Simulation summary

Pb2CdHgS3Se (R3m), 1 + 1 superlattice; PBEsol (remark: doubtful: the gap is so narrow that the bands may be inverted); hole effective mass m$_h$* harmonically averaged over directions 0.412 mₑ